Simulation summary

In$_{3}$BN$_{2}$P$_{2}$ (P$\bar{4}$m2, #115) by MACE-MPA-0 (machine-learned potential) => formation enthalpy 0.09 eV atom⁻¹